Simulation summary

[r2SCAN, against HSE06's band edges] LuAsO4 in I41/amd, interstitial H: defect's donor level, below the conduction-band bottom = 1.87 eV, defect's acceptor level, above the valence-band top = 4.10 eV, defect's deepest level, from the nearer band edge = 1.87 eV, formation energy of interstitial H⁺ at the valence-band top, from H2 gas = -2.13 eV
[r2SCAN+rVV10] K2Y4Sn2S11 (potassium yttrium tin sulfide) in No. 130: shear modulus = 21 GPa, Young's modulus = 54 GPa
[r2SCAN+rVV10] Li2CdTe2 in R3m: calculated least direct gap = 1.86 eV
[DFT (r2SCAN)] Mn5GaB2 (manganese gallium boride) in No. 140: formation energy = -0.23 eV per atom
[r2SCAN+U] FeAuO3 (iron gold oxide) in No. 62: bulk modulus = 165 GPa
[r2SCAN+rVV10] GaTeI in No. 62: density = 5.15 g/cm³, energy above competing phases = -37 meV/atom, cohesive energy = 2.82 eV/atom; vs expt.: GaTeI (phase not stated): density 4.75 g/cm³
[DFT (r2SCAN)] TiWN2 in P-6m2, (20-21) surface: surface energy = 2.77 J/m²
[DFT (r2SCAN)] layered perovskite Sr2Nb2O7 in No. 36, neutral oxygen vacancy defect, O-rich: formation energy = 5.82 eV